Calculated properties

compound	case	method	remark	result
H_i near the amorphous-SiO$_{2}$/β-Ga$_{2}$O$_{3}$(-201) heterointerface	5.9 Å deep in the amorphous SiO$_{2}$ measured from interface #2, number of bonds: 1 to O for charge +1 e, 1 to Si for charge -1 e	HISS	one site in one model; one charge is only metastable; its depth differs with its charge; the same calculation in HSE06 missed its lab check	ε(+1/0) above the β-Ga$_{2}$O$_{3}$ valence band maximum 5.74 eV
C on O's site with added H near the interface of amorphous Al2O3 on β-Ga2O3(-201)	3.4 Å into β-Ga$_{2}$O$_{3}$ from interface 1	HISS	one site in one model; a metastable level in HSE06; the same calculation in HSE06 missed its lab check	ε(+2/+1) above the β-Ga$_{2}$O$_{3}$ valence band maximum 2.69 eV; ε(+1/0) above the β-Ga$_{2}$O$_{3}$ valence band maximum 3.61 eV; ε(0/-1) above the β-Ga$_{2}$O$_{3}$ valence band maximum 3.26 eV